DFT results

Task: estimate the PET-OMat-S (machine-learned potential) result for B2 CoAl (Pm-3m).
Answer: cell volume per atom 11.6 A^3/atom

Task: estimate the PBE+U result for ZrHfTi2O8 (P2).
Answer: cell volume per atom 13.3 A^3/atom

Task: estimate the PET-OMat-S (machine-learned potential) result for Co2Fe (P-3m1, No. 164).
Answer: cell volume per atom 11.2 A^3/atom

Q: What does PBE give for MgCd2ZnTe4 (Cm)?
A: The cell volume per atom is 34.1 A^3/atom.